DFT results

orthorhombic MgNi2Sn2 (Pmmn, No. 59), (010) facet, MgNi2Sn2 termination above MgNi2Sn2 / DFT-r2SCAN / outer atoms move out from slab middle (Mg) 0.04 Å
corundum (Al2O3), C_O–C_O complex / DFT-HSE06 (remark: C_O–C_O(+6) may not be converged; C_O–C_O(+4) may not be converged; the host may rearrange around C_O–C_O(+4); a level of C_O–C_O may be missing) / transition level above valence band (+6/+4) 0.80 eV / transition level below conduction band (+6/+4) 7.30 eV
triclinic C14H14N12O6Zn (P-1, No. 2), V_N defect, 2i site at (0.0, 0.1, 0.24) / DD-RSH-CAM (remark: further charges may be stable) / transition level above valence band (0/-1) 3.90 eV / transition level below conduction band (0/-1) 1.94 eV
orthorhombic MgV2O6 (Amm2, No. 38), (100) facet, a half-occupied layer of VO termination above 2 O / DFT-r2SCAN / outer atoms move out from slab middle (O) 0.40 Å / outer atoms move out from slab middle (V) -1.16 Å
Sn3GeO8 (Immm), (010) surface, ending in 2 O over Sn3GeO4, from the bulk band edges / DFT-HSE06 / ionization energy 9.16 eV
monoclinic TeSeO4 (Cc, No. 9), Sn_Te defect / DFT-HSE06 (remark: further charges may be stable) / transition level above valence band (0/-2) 2.57 eV / transition level below conduction band (0/-2) 1.62 eV
monoclinic Gd2Ti2O7 (C2/m, No. 12), (111) facet, O termination above GdO, from the bulk band edges / DFT-r2SCAN / electron affinity 2.09 eV
tetragonal CdBeTe2 (I-42d, No. 122), N_Te defect, defect formation energy minimized over growth conditions / r2SCAN+rVV10 with HSE06 band edges / formation energy with Fermi level at valence band top (charge +1) 4.42 eV / formation energy with Fermi level at valence band top (charge 0) 3.80 eV / formation energy with Fermi level at valence band top (charge -1) 3.86 eV
rhombohedral CaSnF6 (R-3, No. 148), V_F defect, defect formation energy minimized over growth conditions / r2SCAN with HSE06 band edges / formation energy with Fermi level in mid gap 0.50 eV
monoclinic Tl2Te3 (C2/c, No. 15), (10-1) facet, Te termination above Tl, from the bulk band edges / r2SCAN+rVV10 / ionization energy 4.75 eV
IrVSe4 (Cm) / r2SCAN+rVV10 / nearest neighbours (V–Se) 2.33 Å / nearest neighbours (Ir–Se) 2.47 Å
tetragonal Er2Mg2Ru (I4/mmm, No. 139), (001) facet, Mg termination above Er / DFT-r2SCAN / outer atoms move out from slab middle (Mg) -0.04 Å
triclinic CsBi2Br7 (P-1, No. 2), (011) facet, 2 Br termination above CsBr / r2SCAN+rVV10 / empty surface states below conduction bottom 0.13 eV / tensile surface stress averaged over directions 0.0 N/m
monoclinic Ca2MnTaO6 (P2_1/m, No. 11), (010) facet, 2 O termination above MnTa, from the bulk band edges / r2SCAN+U / electron affinity 4.27 eV
cubic Na2PtH6 (Fm-3m, No. 225), Pt_Na defect, in equilibrium with the competing phases the host would decompose into / r2SCAN with HSE06 band edges / formation energy with Fermi level in mid gap 3.65 eV
BaP8 (P-1), Ge on P's site, site 2i at 0.1 0.73 0.96, in the growth that favours it most / r2SCAN with HSE06 band edges / formation energy with Fermi level in mid gap 0.64 eV
orthorhombic Rb3Cu2Cl7 (Ccce, No. 68), (110) facet, Cl (out of RbCl2) termination above RbCl (out of RbCl2) and Cl, from the bulk band edges / DFT-HSE06 / electron affinity 5.11 eV
glaserite K1.5Na0.5SO4, (11-20) facet, 2 O termination above K3NaS2O4, from the bulk band edges / DFT-HSE06 / electron affinity 0.25 eV
tetragonal AgCuAl2Te4 (I-4, No. 82), F_Te defect, defect formation energy minimized over growth conditions / r2SCAN+rVV10 with HSE06 band edges / formation energy with Fermi level in mid gap 2.72 eV
monoclinic FeTaTe3 (P2_1/m, No. 11), (20-1) facet, Te termination above Ta, Te and Fe / r2SCAN+rVV10 / moment within spheres of topmost atoms (Ta) 0.26 μB / moment within spheres of topmost atoms (Fe) 2.82 μB
triclinic Lu5GaS9 (P-1, No. 2), Ga_S defect, 2i site at (0.35, 0.68, 0.28) / r2SCAN with HSE06 band edges / transition level above valence band (+3/+2) 0.95 eV / transition level below conduction band (+3/+2) 1.81 eV / transition level above valence band (+2/+1) 1.31 eV / transition level below conduction band (+2/+1) 1.45 eV
orthorhombic BaNdGaO4 (P2_12_12_1, No. 19), V_Ba defect, defect formation energy minimized over growth conditions / r2SCAN with HSE06 band edges (remark: further charges may be stable) / formation energy with Fermi level at valence band top (charge +2) 2.97 eV / formation energy with Fermi level at valence band top (charge +1) 4.12 eV / formation energy with Fermi level at valence band top (charge 0) 3.64 eV / formation energy with Fermi level at valence band top (charge -1) 4.79 eV / formation energy with Fermi level at valence band top (charge -2) 5.99 eV
2H-YCuO2, V_Cu defect, defect formation energy minimized over growth conditions / r2SCAN with HSE06 band edges (remark: further charges may be stable) / formation energy with Fermi level at valence band top (charge 0) 1.90 eV / formation energy with Fermi level at valence band top (charge -1) 2.48 eV
orthorhombic perovskite BaZrS3, Ba_Zr defect / DFT-HSE06 (remark: further charges may be stable) / transition level above valence band (0/-2) 1.38 eV / transition level below conduction band (0/-2) 0.42 eV